Crystal & Symmetry & Method & Volume [A^3/atom] \\
\hline
Ag1 Mg1 Y2 & Amm2, no. 38 & DFT (PBEsol) & 24.9 \\
Al1 P1 Se1 Zn1 & R3m, no. 160 & WC & 21.7 \\